compound & space group & case & method & remark & result \\
\hline
MnCo3Pt2Ni2 & P-4m2 & - & vdW-DF-cx & - & average DOS within approximately ±0.2 eV of the Fermi level 1.117 states/eV per atom; spin polarization P close to the Fermi level -21.99 %; maximum local spin moment 3.269 Bohr magnetons \\
Sc4Co2NiZn & R-3m & - & HSE06 & - & average DOS within approximately ±0.2 eV of the Fermi level 0.522 states/eV per atom; VRH shear modulus G 53.24 GPa; Hill-averaged Young's modulus 137.9 GPa; elastic tensor component C11 187.6 GPa; elastic tensor component C12 79.71 GPa; elastic tensor component C13 69.68 GPa \\
Zr3Fe2Rh & P4/mmm & - & r2SCAN & - & average DOS within approximately ±0.2 eV of the Fermi level 0.712 states/eV per atom; spin polarization P close to the Fermi level -9.20 %; maximum local spin moment 1.978 Bohr magnetons \\
Hf5ZrC2P2 & Amm2 & +1.5% (100) biaxial strain & HSE06 & - & average DOS within approximately ±0.2 eV of the Fermi level 0.306 states/eV per atom; strain energy 7.425 meV per atom; average in-plane stress (σxx + σyy)/2 (tensile > 0) 4.822 GPa \\
Ti2V2C3 & R3m & at p = 3 GPa & LAK & doubtful: the average over energy may be far from the value at the Fermi level itself, and can even change the other way & average DOS within approximately ±0.2 eV of the Fermi level 0.378 states/eV per atom \\
Zn2Gd & Fd-3m & - & r2SCAN & - & average DOS within approximately ±0.2 eV of the Fermi level 0.497 states/eV per atom; maximum local spin moment 6.896 Bohr magnetons \\
Sc4TiSe3 & Cmmm & - & optB88-vdW & not the ground state & average DOS within approximately ±0.2 eV of the Fermi level 0.804 states/eV per atom; spin polarization P close to the Fermi level 5.65 %; maximum local spin moment 1.572 Bohr magnetons \\
VZrS2Se2 & P-3m1 & at p = 2 GPa & LDA (VWN) & doubtful: the average over energy may be far from the value at the Fermi level itself, and can even change the other way & average DOS within approximately ±0.2 eV of the Fermi level 0.418 states/eV per atom; spin polarization P close to the Fermi level 15.82 % \\
Ba2NiPtRu2Ge4 & P-4m2 & +2.25% biaxial strain in the (001) plane & TM & - & average DOS within approximately ±0.2 eV of the Fermi level 0.449 states/eV per atom \\
Sn4C2TeSe & P-6m2 & at p = 6 GPa & HSE06 & doubtful & average DOS within approximately ±0.2 eV of the Fermi level 0.281 states/eV per atom \\
Mg3Pd4Ga2 & P-3m1 & +1.2% biaxial strain in the (0001) plane & SOGGA & - & average DOS within approximately ±0.2 eV of the Fermi level 0.368 states/eV per atom; average in-plane stress (σxx + σyy)/2 (tensile > 0) 2.879 GPa \\
Fe6Si & R-3m & NM calculation & PBEsol & - & average DOS within approximately ±0.2 eV of the Fermi level 2.691 states/eV per atom; E − EFM (reference started ferromagnetic) 338.4 meV per Fe atom \\
Hf2ZrCo3 & P4/mmm & - & HSE06 & - & average DOS within approximately ±0.2 eV of the Fermi level 0.316 states/eV per atom; spin polarization P close to the Fermi level 54.06 %; maximum local spin moment 1.626 Bohr magnetons \\
D022 NbPd3 & - & -1.5% (110) biaxial strain & r2SCAN & - & average DOS within approximately ±0.2 eV of the Fermi level 0.447 states/eV per atom; average Fermi velocity 4.751 10⁵ m/s; strain energy 8.592 meV per atom; average in-plane stress (σxx + σyy)/2 (tensile > 0) -6.040 GPa \\
PdCuAsO & P4/nmm & +0.75% biaxial strain in the (001) plane & LDA & - & average DOS within approximately ±0.2 eV of the Fermi level 0.526 states/eV per atom \\
PbGe3Se6 & Pm & sheared by +2.25% between the [100] and [010] axes & r²SCAN+rVV10 & - & average DOS within approximately ±0.2 eV of the Fermi level 0.318 states/eV per atom; shear stress τ 0.540 GPa \\